Computed values

With HISS, we obtain for Ta2RuAl3 (R-3m, rhombohedral) a computed energy band gap of 0.00 eV. With TM, we obtain for 2H-YCuO2 (P63/mmc, hexagonal) (+0.5% biaxial strain in the (0001) plane) a computed energy band gap of 2.63 eV. As measured, unstrained YCuO2 (phase not stated) has an optical gap of 3.5 eV. Calculations on BaCuSb (P-6m2, hexagonal) with GGA-PBEsol yield a computed energy band gap of 0.00 eV. With HSEsol, we obtain for Zn3InAl (P63mc, hexagonal) a computed energy band gap of 0.00 eV. With CAM-B3LYP, we obtain for NaLiZnTe2 (P3m1, trigonal) a computed energy band gap of 4.28 eV. Calculations on Sr4PbTe5 (I4/m) with DSH yield a computed energy band gap of 2.57 eV. With LDA, we obtain for Au2GeS3 (Cmc21) a computed energy band gap of 1.12 eV. Calculations on Cs3K2AgSb2 (R-3m) (-4.5% biaxial strain in the (0001) plane) with TPSSh yield a computed energy band gap of 1.80 eV. With r²SCAN, we obtain for CaCdSe2 (R-3m) (on the lattice of CaMgSe2) a computed energy band gap of 2.40 eV. Calculations on HfNi2Ga (Immm, orthorhombic) with HISS yield a computed energy band gap of 0.00 eV. Calculations on barium lead oxide (I4/mcm, tetragonal) (on the lattice of BaZrO3) with SCAN yield a computed energy band gap of 0.17 eV. Calculations on thortveitite-type indium pyrosilicate with vdW-DF-cx yield a computed energy band gap of 2.59 eV. Calculations on AuGeTe4 (C2/m) (+2.4% biaxial strain in the (010) plane, other dimensions held) with HSE yield a computed energy band gap of 0.00 eV. Calculations on Be2PN3 (Cmc21) (at 5 GPa) with HSE yield a computed energy band gap of 6.32 eV. With GGA-PBEsol, we obtain for BeCd2Zn3Te6 (P3m1, trigonal) a computed energy band gap of 0.89 eV. With rev-vdW-DF2, we obtain for PbSnSeTe (Amm2, orthorhombic) (+2% biaxial strain in the (010) plane) a computed energy band gap of 0.00 eV.